crystal	case	functional	remark	initial state (IS) energy with the noninteracting neutral passivated defect and HF gas molecule as the reference [eV]	energy at the top of the reaction barrier, taking the isolated uncharged passivated site plus HF in vacuum as zero [eV]	energy of the final state with respect to the neutral passivated site alone and a free HF molecule [eV]	reaction energy from isolated reactants to isolated products [eV]
a Si dangling bond (backed by three C) near the interface of SiO2 on 4H-SiC(11-20)	0.8 Å into the 4H-SiC from interface 1, total charge 0, reaction: Si-H + HF → Si-F + H2	HISS	one path at one site in one model; an end point may not be fully relaxed; not checked against measurements	-0.15	2.09	0.47	-1.05